Relaxed structures from a DFT study of Fe on B's site in Al7BN8 (Cm)

They can include metastable forms and reference structures, such as a clean host or a free molecule. Learned potentials proposed many of the starting structures, and made any amorphous part.

A periodic cell (Al42B5FeN48, charge -1, net moment 4 μB), relaxed in HSE06:
96
Lattice="9.7657 0 0.0055 4.8829 -9.1373 0.0027 -0.0177 0 -10.5579" pbc="T T T"
Al 0.003 0 -10.551
Al 5.005 -6.082 -10.537
N 12.898 -6.087 -10.536
N 8.015 -3.051 -10.538
Al 9.887 -3.055 -10.534
N 3.119 0.001 -10.528
Al 5.004 -0.001 -10.541
Al 7.372 -7.587 -9.694
N 10.406 -7.591 -9.678
Al 12.263 -7.585 -9.663
Al 7.381 -1.554 -9.666
Al 2.49 -1.55 -9.696
N 5.524 -1.547 -9.679
N 5.481 -7.629 -9.634
Al 2.485 -4.612 -9.637
N 10.365 -4.6 -9.624
N 5.482 -4.538 -9.626
Al 7.368 -4.528 -9.635
N 10.365 -1.508 -9.631
N 8.048 -7.407 -7.997
N 3.167 -1.731 -7.998
Al 4.883 -7.587 -7.857
Al 9.886 -7.571 -7.891
Al 5.005 -1.568 -7.893
Al 9.767 -1.545 -7.853
N 12.736 -7.472 -7.805
N 3.024 -4.767 -7.788
Al 4.938 -4.583 -7.847
Al 9.822 -4.554 -7.845
N 7.908 -4.373 -7.786
N 7.854 -1.665 -7.808
N 5.362 -9.133 -7.006
N 5.537 -6.094 -6.995
N 10.601 -6.069 -6.996
B 12.209 -6.093 -7.01
Al 7.384 -6.023 -7.001
Al 2.503 -3.116 -7.003
N 5.72 -3.069 -7
B 7.329 -3.046 -7.013
N 10.422 -3.042 -6.994
Fe 2.545 -0.004 -7.02
N 5.484 -0.001 -6.992
Al 7.373 0 -6.969
N 12.752 -6.099 -5.393
N 7.871 -3.041 -5.396
Al 4.881 -6.099 -5.278
N 8.005 -6.093 -5.255
Al 9.887 -6.089 -5.254
N 3.122 -3.046 -5.256
Al 5.004 -3.047 -5.258
Al 9.765 -3.038 -5.276
Al 0.052 0 -5.233
Al 4.903 -0.002 -5.21
N 7.943 -0.001 -5.212
N 3.062 -0.001 -5.029
N 5.497 -4.596 -4.361
Al 7.379 -4.592 -4.374
Al 2.498 -4.548 -4.375
N 10.381 -4.539 -4.357
N 5.477 -7.59 -4.339
Al 7.371 -7.56 -4.291
N 10.392 -7.609 -4.332
Al 12.255 -7.631 -4.342
Al 2.49 -1.579 -4.292
N 5.513 -1.53 -4.334
Al 7.374 -1.509 -4.343
N 10.363 -1.547 -4.338
Al 4.955 -7.623 -2.563
Al 9.839 -7.591 -2.566
Al 4.96 -4.563 -2.585
Al 9.842 -4.576 -2.582
Al 4.956 -1.547 -2.568
Al 9.841 -1.515 -2.561
N 12.806 -7.748 -2.497
N 7.919 -7.44 -2.465
N 7.926 -4.681 -2.535
N 3.043 -4.455 -2.536
N 3.037 -1.698 -2.467
N 7.926 -1.391 -2.498
N 5.711 -6.084 -1.734
B 7.356 -6.077 -1.711
N 10.436 -6.079 -1.71
Al 12.274 -6.09 -1.698
B 2.473 -3.061 -1.71
N 5.552 -3.059 -1.713
N 10.594 -3.054 -1.73
Al 7.39 -3.049 -1.701
N 0.676 0.001 -1.714
Al 2.515 -0.001 -1.704
N 5.709 0 -1.743
B 7.35 -0.001 -1.716
N 7.863 -6.05 -0.168
N 2.981 -3.089 -0.167
N 7.89 -0.001 -0.132
Al 9.764 -6.09 0.002
Al 4.882 -3.048 -0.001

A periodic cell (Al42B5FeN48, charge -2, net moment 3 μB), relaxed in HSE06:
96
Lattice="9.7657 0 0.0055 4.8829 -9.1373 0.0027 -0.0177 0 -10.5579" pbc="T T T"
Al 4.855 -3.04 -10.551
Al 0.008 0 -10.552
Al 5.002 -6.078 -10.537
Al 9.738 -6.099 -10.547
N 12.894 -6.082 -10.533
N 8.011 -3.055 -10.536
Al 9.885 -3.06 -10.535
N 3.119 0 -10.537
Al 5.003 -0.001 -10.541
Al 7.372 -7.592 -9.684
N 10.413 -7.597 -9.68
Al 12.265 -7.583 -9.656
Al 7.382 -1.555 -9.659
Al 2.489 -1.546 -9.688
N 5.53 -1.541 -9.683
N 5.478 -7.624 -9.645
Al 2.483 -4.604 -9.628
N 10.36 -4.603 -9.622
N 5.477 -4.534 -9.624
Al 7.365 -4.534 -9.625
N 10.362 -1.513 -9.642
N 8.073 -7.31 -8.039
N 3.191 -1.83 -8.044
Al 4.896 -7.59 -7.859
Al 9.871 -7.582 -7.888
Al 4.989 -1.557 -7.89
Al 9.78 -1.547 -7.856
N 12.74 -7.464 -7.807
N 3.017 -4.781 -7.781
Al 4.928 -4.571 -7.843
Al 9.811 -4.568 -7.841
N 7.9 -4.357 -7.779
N 7.858 -1.674 -7.81
N 5.533 -6.083 -6.995
N 10.605 -6.076 -6.994
B 12.21 -6.102 -7.019
Al 7.381 -6.015 -6.997
Al 2.498 -3.123 -7
N 5.723 -3.063 -6.997
N 10.417 -3.054 -6.994
B 7.327 -3.035 -7.021
N 0.406 0.001 -7.025
Fe 2.549 -0.002 -7.047
N 5.511 -0.001 -6.991
Al 7.406 -0.001 -6.967
N 12.757 -6.102 -5.386
N 7.875 -3.036 -5.389
Al 4.882 -6.099 -5.279
Al 9.888 -6.095 -5.257
N 3.123 -3.055 -5.252
Al 5.005 -3.044 -5.26
Al 9.765 -3.039 -5.277
Al 0.078 0 -5.251
N 8.006 -6.084 -5.249
Al 4.889 -0.001 -5.221
N 7.954 0 -5.199
N 3.091 0 -4.938
Al 2.498 -4.554 -4.376
N 5.498 -4.594 -4.359
Al 7.38 -4.584 -4.373
N 10.381 -4.543 -4.356
N 5.48 -7.586 -4.34
Al 7.374 -7.562 -4.296
N 10.403 -7.605 -4.332
Al 12.261 -7.633 -4.34
Al 2.492 -1.577 -4.298
N 10.363 -1.552 -4.338
N 5.521 -1.533 -4.335
Al 7.378 -1.505 -4.343
Al 4.958 -7.622 -2.567
Al 9.832 -7.592 -2.573
Al 4.956 -4.561 -2.585
Al 9.839 -4.578 -2.582
Al 4.949 -1.546 -2.576
Al 9.841 -1.515 -2.564
N 12.807 -7.749 -2.489
N 7.914 -7.424 -2.46
N 7.924 -4.673 -2.534
N 3.041 -4.464 -2.537
N 3.031 -1.714 -2.462
N 7.926 -1.389 -2.492
N 5.705 -6.08 -1.735
B 7.356 -6.076 -1.706
N 10.431 -6.082 -1.707
Al 12.27 -6.091 -1.694
B 2.473 -3.062 -1.708
N 5.547 -3.056 -1.71
N 10.588 -3.057 -1.732
Al 7.386 -3.046 -1.696
N 0.678 0.001 -1.719
Al 2.519 0 -1.716
N 5.708 0 -1.746
B 7.351 -0.001 -1.712
N 7.856 -6.047 -0.174
N 2.974 -3.091 -0.178
N 7.895 0 -0.13

A periodic cell (Al42B5FeN48, charge -3, net moment 4 μB), relaxed in HSE06:
96
Lattice="9.7657 0 0.0055 4.8829 -9.1373 0.0027 -0.0177 0 -10.5579" pbc="T T T"
Al 9.864 -9.122 -10.535
Al 4.985 -6.1 -10.536
N 12.877 -6.078 -10.52
N 3.098 -0.009 -10.502
N 10.388 -7.58 -9.657
Al 7.37 -4.528 -9.708
Al 2.486 -1.565 -9.693
N 5.512 -1.541 -9.697
Al 7.377 -1.55 -9.738
N 5.473 -7.639 -9.621
Al 7.366 -7.605 -9.642
Al 12.248 -7.568 -9.63
Al 2.485 -4.596 -9.632
N 10.369 -4.59 -9.624
N 5.48 -4.546 -9.649
N 10.364 -1.521 -9.635
N 3.142 -1.734 -7.985
Al 9.88 -7.573 -7.87
N 8.041 -7.415 -7.934
Al 4.938 -4.589 -7.867
N 7.901 -4.388 -7.87
N 7.843 -1.653 -7.89
Al 4.993 -1.567 -7.91
Al 9.745 -1.568 -7.863
Al 4.879 -7.597 -7.849
N 12.732 -7.469 -7.775
N 3.023 -4.767 -7.784
Al 9.812 -4.549 -7.846
B 7.331 -3.046 -7.089
N 5.538 -6.094 -6.998
N 10.6 -6.069 -6.991
B 12.216 -6.099 -6.998
Al 7.389 -5.986 -6.978
Al 2.49 -3.124 -6.98
N 5.694 -3.072 -7.048
N 10.411 -3.048 -6.974
N 0.463 -0.018 -7.021
Fe 2.541 -0.021 -7.008
N 5.49 -0.01 -6.992
Al 7.383 -0.035 -6.956
N 7.839 -3.035 -5.621
N 12.771 -6.103 -5.386
Al 4.906 -6.087 -5.266
N 3.145 -3.041 -5.251
Al 5.044 -3.047 -5.267
Al 9.884 -6.081 -5.242
N 8.004 -6.038 -5.225
Al 9.703 -3.037 -5.226
Al 0.052 -0.01 -5.236
Al 4.938 -0.01 -5.194
N 7.941 -0.046 -5.19
N 7.981 -9.114 -5.018
N 5.524 -4.59 -4.362
N 10.409 -4.551 -4.362
Al 2.514 -4.545 -4.361
N 10.397 -1.528 -4.353
Al 12.267 -7.65 -4.33
N 5.484 -7.595 -4.343
N 10.403 -7.603 -4.327
Al 7.383 -7.535 -4.276
Al 7.45 -4.448 -4.287
Al 2.51 -1.563 -4.287
Al 7.446 -1.644 -4.265
N 5.543 -1.536 -4.334
Al 4.942 -7.65 -2.56
Al 9.824 -7.564 -2.559
Al 5.009 -4.574 -2.581
Al 9.747 -4.512 -2.606
Al 9.745 -1.576 -2.593
Al 5.004 -1.535 -2.565
N 12.798 -7.67 -2.489
N 3.079 -4.439 -2.529
N 3.071 -1.702 -2.461
N 7.912 -7.517 -2.446
N 7.864 -4.911 -2.426
N 7.869 -1.167 -2.398
Al 7.476 -3.048 -1.914
N 10.562 -9.086 -1.718
B 12.225 -9.057 -1.69
B 7.354 -6.154 -1.683
N 5.68 -6.136 -1.713
N 10.418 -6.038 -1.716
Al 12.258 -6.04 -1.698
B 2.494 -3.057 -1.716
N 5.596 -3.058 -1.732
N 10.642 -3.052 -1.722
N 0.658 -0.04 -1.722
Al 2.499 -0.042 -1.696
N 3.008 -3.087 -0.161
N 12.764 -9.08 -0.084
N 7.857 -6.109 -0.119
N 8.029 -3.049 -0.072
Al 9.755 -6.081 -0.003
Al 4.911 -3.05 -0.034
Al 9.896 -3.056 -0.003
Al 0.01 -0.008 0.001

A periodic cell (Al42B5FeN48, charge +3, net moment 2 μB), relaxed in DD-RSH-CAM with forces of up to 0.19 eV/Å left:
96
Lattice="9.7657 0 0.0055 4.8829 -9.1373 0.0027 -0.0177 0 -10.5579" pbc="T T T"
Al 4.98 0 -10.553
Al 4.99 -6.08 -10.547
N 12.883 -6.098 -10.537
Al 9.87 -3.058 -10.545
N 7.999 -3.041 -10.538
N 3.105 -0.001 -10.537
Al 7.331 -7.596 -9.778
Al 2.448 -1.544 -9.781
Al 12.259 -7.584 -9.671
Al 2.472 -4.626 -9.654
Al 7.356 -4.515 -9.651
N 5.464 -1.551 -9.651
Al 7.375 -1.555 -9.673
N 5.471 -7.637 -9.639
N 10.349 -7.585 -9.649
N 10.359 -4.592 -9.626
N 5.477 -4.544 -9.628
N 10.352 -1.502 -9.635
N 8.018 -7.481 -7.964
N 3.131 -1.661 -7.97
Al 4.889 -7.552 -7.889
Al 9.995 -7.564 -7.853
Al 4.949 -4.594 -7.862
Al 9.834 -4.546 -7.859
Al 5.113 -1.574 -7.855
Al 9.771 -1.584 -7.885
N 12.747 -7.5 -7.796
N 3.037 -4.766 -7.803
N 7.921 -4.377 -7.797
N 7.859 -1.64 -7.797
N 5.567 -9.136 -7.006
N 5.548 -6.104 -6.996
N 10.604 -6.057 -6.983
B 12.227 -6.088 -6.971
Al 7.376 -5.953 -6.964
Al 2.493 -3.189 -6.969
N 5.719 -3.082 -6.986
B 7.344 -3.048 -6.973
N 10.43 -3.033 -6.994
Fe 2.614 -0.004 -7.036
N 5.471 0 -6.984
Al 7.369 0 -6.966
N 12.75 -6.098 -5.406
N 7.862 -3.041 -5.408
Al 4.886 -6.092 -5.269
N 8.013 -6.091 -5.256
N 3.128 -3.049 -5.26
Al 9.765 -3.045 -5.267
Al 9.886 -9.133 -5.206
Al 9.892 -6.072 -5.235
Al 5.006 -3.065 -5.238
Al 0.073 0 -5.189
N 7.973 0.001 -5.242
N 3.047 -0.002 -5.133
Al 2.492 -4.551 -4.356
N 5.496 -4.601 -4.354
Al 7.375 -4.589 -4.352
N 10.379 -4.534 -4.353
N 5.489 -7.591 -4.344
N 10.384 -7.613 -4.336
Al 12.273 -7.63 -4.338
Al 7.356 -7.5 -4.263
Al 2.465 -1.641 -4.271
N 5.497 -1.521 -4.34
Al 7.388 -1.504 -4.34
N 10.366 -1.547 -4.342
Al 4.949 -7.623 -2.556
Al 9.846 -7.593 -2.552
Al 4.959 -4.556 -2.576
Al 9.84 -4.581 -2.575
Al 4.961 -1.543 -2.555
Al 9.83 -1.514 -2.553
N 12.799 -7.747 -2.507
N 7.929 -7.465 -2.476
N 7.92 -4.695 -2.519
N 3.038 -4.443 -2.522
N 3.042 -1.672 -2.484
N 7.915 -1.391 -2.51
N 10.587 -9.136 -1.731
N 5.709 -6.084 -1.734
B 7.329 -6.051 -1.724
N 10.43 -6.083 -1.708
Al 12.263 -6.09 -1.702
B 2.443 -3.088 -1.727
N 5.546 -3.051 -1.711
N 10.59 -3.051 -1.732
Al 7.379 -3.048 -1.704
N 0.661 0 -1.712
Al 2.497 0 -1.718
B 7.33 0 -1.725
N 7.864 -6.05 -0.151
N 2.98 -3.091 -0.157
N 7.845 -0.001 -0.125
Al 9.758 -6.066 -0.011
Al 4.876 -3.072 -0.014
Al 9.753 -0.001 -0.004

A periodic cell (Al42B5FeN48, charge +2, net moment 3 μB), relaxed in DD-RSH-CAM:
96
Lattice="9.7657 0 0.0055 4.8829 -9.1373 0.0027 -0.0177 0 -10.5579" pbc="T T T"
Al 4.994 -6.077 -10.543
N 12.889 -6.095 -10.537
Al 9.882 -3.058 -10.541
N 8.013 -3.046 -10.539
N 3.115 -0.006 -10.523
Al 4.999 -0.006 -10.543
Al 7.341 -7.604 -9.75
N 10.364 -7.585 -9.653
Al 12.255 -7.587 -9.676
Al 2.481 -1.557 -9.731
N 5.504 -1.553 -9.67
Al 7.371 -1.553 -9.681
N 5.477 -7.633 -9.635
Al 2.482 -4.621 -9.648
N 10.368 -4.594 -9.624
N 5.481 -4.541 -9.629
Al 7.361 -4.516 -9.643
N 10.368 -1.505 -9.633
Al 9.962 -7.574 -7.864
Al 4.878 -7.543 -7.887
N 8.007 -7.504 -7.924
Al 4.947 -4.585 -7.858
Al 9.835 -4.55 -7.854
N 3.121 -1.644 -7.939
Al 5.031 -1.585 -7.899
Al 9.771 -1.597 -7.89
N 12.747 -7.501 -7.803
N 3.032 -4.76 -7.793
N 7.92 -4.389 -7.791
N 7.873 -1.647 -7.803
Fe 2.599 -0.045 -7.051
N 5.508 -9.128 -7.001
N 5.539 -6.097 -6.993
N 10.597 -6.067 -6.988
B 12.22 -6.08 -6.982
Al 7.367 -5.974 -6.964
Al 2.492 -3.148 -6.988
N 5.717 -3.069 -7
B 7.334 -3.053 -6.986
N 10.424 -3.04 -6.989
N 5.466 -0.013 -6.997
Al 7.358 -0.011 -6.979
N 12.748 -6.096 -5.404
N 7.86 -3.04 -5.403
Al 4.877 -6.087 -5.271
Al 5.004 -3.052 -5.252
N 3.122 -3.043 -5.262
Al 9.757 -3.046 -5.271
Al 4.939 -9.131 -5.18
Al 9.864 -9.128 -5.217
N 12.844 -9.135 -5.24
N 8.006 -6.088 -5.25
Al 9.889 -6.076 -5.239
N 7.925 -9.125 -5.134
N 5.498 -4.593 -4.36
Al 7.376 -4.584 -4.353
Al 2.495 -4.548 -4.365
N 10.381 -4.535 -4.355
N 5.488 -7.587 -4.343
N 10.387 -7.613 -4.338
Al 12.264 -7.625 -4.341
Al 7.359 -7.508 -4.262
Al 2.464 -1.63 -4.279
N 5.497 -1.514 -4.344
Al 7.381 -1.505 -4.343
N 10.364 -1.543 -4.345
Al 4.952 -7.621 -2.556
Al 9.85 -7.591 -2.555
Al 4.959 -4.555 -2.583
Al 9.842 -4.578 -2.577
Al 4.965 -1.54 -2.561
Al 9.835 -1.515 -2.554
N 12.805 -7.743 -2.508
N 7.929 -7.465 -2.47
N 7.923 -4.695 -2.518
N 3.039 -4.444 -2.528
N 3.047 -1.664 -2.49
N 7.921 -1.393 -2.509
N 5.55 -9.136 -1.71
N 10.593 -9.133 -1.734
B 12.223 -9.136 -1.721
N 5.713 -6.084 -1.732
B 7.337 -6.065 -1.715
N 10.433 -6.08 -1.707
Al 12.266 -6.089 -1.701
B 2.456 -3.088 -1.715
N 5.551 -3.053 -1.718
N 10.597 -3.051 -1.731
Al 7.384 -3.049 -1.7
Al 2.503 -0.003 -1.701
N 2.984 -3.088 -0.162
N 12.752 -9.136 -0.129
N 7.866 -6.057 -0.14
Al 9.764 -6.073 -0.004
Al 4.886 -3.058 -0.014
Al 9.767 -0.004 0.002

A periodic cell (Al42B5FeN48, charge +1, net moment 4 μB), relaxed in DD-RSH-CAM:
96
Lattice="9.7657 0 0.0055 4.8829 -9.1373 0.0027 -0.0177 0 -10.5579" pbc="T T T"
Al 5.003 -6.078 -10.545
N 12.897 -6.095 -10.537
Al 9.884 -3.06 -10.542
N 8.013 -3.044 -10.54
N 3.119 0 -10.522
Al 5.002 0 -10.542
Al 7.369 -7.592 -9.715
N 10.386 -7.587 -9.661
Al 12.252 -7.589 -9.679
N 5.501 -1.55 -9.665
Al 7.367 -1.552 -9.681
Al 2.484 -1.546 -9.718
N 5.486 -7.63 -9.64
Al 2.483 -4.619 -9.648
N 10.367 -4.597 -9.624
N 5.484 -4.541 -9.628
Al 7.366 -4.52 -9.645
N 10.366 -1.507 -9.636
Al 9.897 -7.567 -7.888
Al 4.878 -7.529 -7.902
N 7.99 -7.499 -7.934
Al 4.947 -4.581 -7.855
Al 9.83 -4.556 -7.852
N 3.104 -1.639 -7.936
Al 5.014 -1.569 -7.891
Al 9.754 -1.607 -7.897
N 12.753 -7.497 -7.803
N 3.03 -4.753 -7.792
N 7.912 -4.386 -7.788
N 7.861 -1.644 -7.805
N 5.537 -6.093 -6.993
N 10.596 -6.073 -6.997
B 12.215 -6.078 -6.986
Al 7.376 -6.004 -6.982
Al 2.49 -3.133 -6.984
N 5.71 -3.063 -7.001
B 7.331 -3.058 -6.993
N 10.418 -3.044 -6.99
N 0.55 -0.002 -7.013
Fe 2.599 0.001 -7.017
N 5.451 0 -6.988
Al 7.34 -0.002 -6.977
N 12.749 -6.095 -5.402
N 7.865 -3.043 -5.405
Al 4.879 -6.091 -5.272
N 8.008 -6.095 -5.255
N 3.124 -3.043 -5.258
Al 9.761 -3.047 -5.269
Al 9.89 -6.087 -5.246
Al 5.007 -3.05 -5.249
Al 0.064 -0.001 -5.166
Al 4.925 0.001 -5.199
N 7.969 -0.001 -5.245
N 3.028 0 -5.129
N 5.5 -4.597 -4.362
Al 7.38 -4.594 -4.362
Al 2.498 -4.543 -4.364
N 10.383 -4.541 -4.358
N 5.489 -7.587 -4.342
N 10.392 -7.618 -4.336
Al 12.261 -7.629 -4.344
Al 7.375 -7.54 -4.279
Al 2.491 -1.598 -4.282
N 10.372 -1.55 -4.34
N 5.508 -1.519 -4.339
Al 7.377 -1.51 -4.346
Al 4.959 -7.62 -2.557
Al 9.851 -7.592 -2.558
Al 4.965 -4.558 -2.584
Al 9.847 -4.579 -2.581
Al 4.967 -1.545 -2.562
Al 9.843 -1.518 -2.555
N 12.81 -7.746 -2.508
N 7.93 -7.459 -2.472
N 7.929 -4.691 -2.526
N 3.048 -4.449 -2.529
N 3.046 -1.68 -2.475
N 7.929 -1.394 -2.51
N 5.716 -6.083 -1.733
B 7.353 -6.073 -1.712
N 10.438 -6.081 -1.711
Al 12.273 -6.088 -1.701
B 2.47 -3.067 -1.714
N 5.555 -3.056 -1.713
Al 7.389 -3.051 -1.704
N 10.598 -3.053 -1.73
N 0.674 0 -1.715
Al 2.511 -0.001 -1.697
N 5.714 0.001 -1.737
B 7.346 -0.002 -1.724
N 7.869 -6.056 -0.151
N 2.985 -3.083 -0.154
N 7.879 -0.002 -0.133
Al 9.77 -6.082 -0.006
Al 4.886 -3.057 -0.009
Al 0.009 0 -0.003

A periodic cell (Al42B5FeN48, net moment 5 μB), relaxed in DD-RSH-CAM:
96
Lattice="9.7657 0 0.0055 4.8829 -9.1373 0.0027 -0.0177 0 -10.5579" pbc="T T T"
Al -0.003 0 -10.556
Al 5.001 -6.084 -10.54
N 12.895 -6.092 -10.537
Al 9.884 -3.054 -10.537
N 8.012 -3.046 -10.539
N 3.119 0 -10.52
Al 5.004 0 -10.539
Al 7.369 -7.591 -9.699
N 10.391 -7.586 -9.668
Al 12.253 -7.584 -9.667
N 5.508 -1.551 -9.671
Al 7.37 -1.554 -9.67
Al 2.487 -1.547 -9.702
N 5.481 -7.63 -9.633
Al 2.482 -4.617 -9.646
N 10.365 -4.596 -9.626
N 5.483 -4.541 -9.629
Al 7.365 -4.521 -9.643
N 10.365 -1.507 -9.63
Al 4.875 -7.581 -7.867
Al 9.893 -7.569 -7.888
N 8.014 -7.48 -7.944
Al 4.944 -4.591 -7.853
N 3.132 -1.659 -7.947
Al 5.01 -1.569 -7.89
Al 9.758 -1.557 -7.865
N 12.74 -7.483 -7.804
N 3.027 -4.752 -7.795
Al 9.827 -4.548 -7.85
N 7.91 -4.387 -7.792
N 7.857 -1.654 -7.807
N 5.537 -6.1 -6.996
N 10.595 -6.068 -6.999
B 12.211 -6.089 -7.003
Al 7.379 -6.014 -6.99
Al 2.496 -3.124 -6.993
N 5.713 -3.07 -7.002
B 7.328 -3.05 -7.006
N 10.419 -3.037 -6.994
N 0.56 0 -7.018
Fe 2.541 0 -7.018
N 5.469 0 -6.99
Al 7.352 -0.001 -6.973
N 12.752 -6.096 -5.398
N 7.869 -3.043 -5.4
Al 4.882 -6.096 -5.276
N 8.007 -6.095 -5.253
Al 9.89 -6.088 -5.25
N 3.124 -3.043 -5.256
Al 5.007 -3.05 -5.253
Al 9.765 -3.042 -5.273
Al 0.051 0 -5.229
Al 4.925 -0.001 -5.203
N 7.95 0 -5.23
N 3.058 0 -5.106
N 5.498 -4.597 -4.36
Al 7.379 -4.594 -4.367
Al 2.497 -4.545 -4.37
N 10.381 -4.541 -4.357
N 5.484 -7.595 -4.346
Al 7.374 -7.555 -4.288
N 10.393 -7.612 -4.332
Al 12.257 -7.631 -4.344
Al 2.491 -1.583 -4.291
N 5.511 -1.525 -4.334
Al 7.375 -1.507 -4.347
N 10.367 -1.543 -4.343
Al 4.959 -7.625 -2.565
Al 9.848 -7.591 -2.56
Al 4.964 -4.562 -2.583
Al 9.847 -4.576 -2.58
Al 4.965 -1.547 -2.563
Al 9.842 -1.512 -2.562
N 12.809 -7.745 -2.504
N 7.927 -7.457 -2.472
N 7.929 -4.688 -2.529
N 3.047 -4.45 -2.532
N 3.043 -1.681 -2.475
N 7.927 -1.393 -2.506
N 5.714 -6.087 -1.733
B 7.354 -6.079 -1.709
N 10.439 -6.079 -1.711
Al 12.275 -6.088 -1.701
B 2.471 -3.061 -1.712
N 5.556 -3.058 -1.714
Al 7.392 -3.05 -1.703
N 10.597 -3.05 -1.73
N 0.674 0 -1.714
Al 2.511 -0.001 -1.694
N 5.712 0.001 -1.738
B 7.35 -0.001 -1.717
N 7.868 -6.057 -0.151
N 2.986 -3.082 -0.154
N 7.884 -0.001 -0.127
Al 9.769 -6.084 -0.004
Al 4.886 -3.054 -0.007

A periodic cell (Al42B5FeN48, charge -1, net moment 4 μB), relaxed in DD-RSH-CAM with forces of up to 0.16 eV/Å left:
96
Lattice="9.7657 0 0.0055 4.8829 -9.1373 0.0027 -0.0177 0 -10.5579" pbc="T T T"
Al 0.006 0 -10.552
N 8.001 -9.136 -10.52
Al 5.004 -6.083 -10.537
N 12.898 -6.088 -10.535
N 8.014 -3.051 -10.538
Al 9.886 -3.054 -10.534
Al 5.004 -0.001 -10.541
Al 7.373 -7.58 -9.696
N 10.405 -7.591 -9.68
Al 12.259 -7.584 -9.666
Al 2.491 -1.556 -9.7
Al 7.376 -1.555 -9.669
N 5.522 -1.548 -9.681
N 5.481 -7.628 -9.633
Al 2.483 -4.614 -9.64
N 10.365 -4.598 -9.624
N 5.481 -4.54 -9.626
Al 7.366 -4.526 -9.637
N 10.364 -1.51 -9.63
N 8.056 -7.388 -8.008
N 3.172 -1.75 -8.01
Al 4.876 -7.589 -7.856
Al 9.889 -7.564 -7.894
Al 5.005 -1.575 -7.896
Al 9.758 -1.545 -7.853
N 12.731 -7.474 -7.809
N 3.024 -4.767 -7.791
Al 4.939 -4.587 -7.847
Al 9.822 -4.551 -7.845
N 7.907 -4.372 -7.788
N 7.847 -1.663 -7.811
N 5.342 -9.135 -7.007
N 5.538 -6.096 -6.997
N 10.601 -6.066 -6.996
B 12.209 -6.093 -7.011
Al 7.385 -6.019 -7.004
Al 2.505 -3.121 -7.006
N 5.72 -3.072 -6.999
B 7.328 -3.046 -7.014
N 10.424 -3.04 -6.996
Fe 2.554 -0.005 -7.017
N 5.474 -0.002 -6.992
Al 7.368 0 -6.968
N 12.756 -6.098 -5.391
N 7.875 -3.041 -5.393
Al 4.885 -6.1 -5.279
N 8.004 -6.095 -5.256
Al 9.887 -6.088 -5.253
N 3.121 -3.044 -5.257
Al 5.004 -3.047 -5.257
Al 9.769 -3.037 -5.277
Al 0.042 0 -5.235
Al 4.909 -0.002 -5.201
N 7.935 -0.001 -5.21
N 3.075 0 -5.003
N 5.497 -4.596 -4.362
Al 7.378 -4.594 -4.376
Al 2.497 -4.546 -4.377
N 10.381 -4.539 -4.358
N 5.476 -7.593 -4.339
Al 7.372 -7.56 -4.285
N 10.394 -7.605 -4.33
Al 12.253 -7.63 -4.342
Al 2.492 -1.577 -4.287
N 5.514 -1.533 -4.331
Al 7.372 -1.51 -4.343
N 10.364 -1.544 -4.338
Al 4.956 -7.624 -2.563
Al 9.841 -7.588 -2.564
Al 4.962 -4.563 -2.586
Al 9.844 -4.576 -2.583
Al 4.958 -1.55 -2.566
Al 9.843 -1.513 -2.561
N 12.807 -7.746 -2.498
N 7.92 -7.441 -2.462
N 7.928 -4.678 -2.537
N 3.045 -4.458 -2.538
N 3.038 -1.697 -2.465
N 7.927 -1.393 -2.499
N 5.71 -6.085 -1.733
B 7.357 -6.077 -1.71
N 10.438 -6.077 -1.711
Al 12.274 -6.089 -1.697
B 2.474 -3.061 -1.708
N 5.554 -3.061 -1.713
N 10.594 -3.053 -1.73
Al 7.39 -3.05 -1.699
N 0.677 0.001 -1.715
Al 2.515 0 -1.697
N 5.709 0 -1.742
B 7.351 -0.001 -1.715
N 7.867 -6.048 -0.167
N 2.984 -3.091 -0.167
N 7.893 -0.001 -0.129
Al 9.767 -6.088 0
Al 4.885 -3.05 -0.002
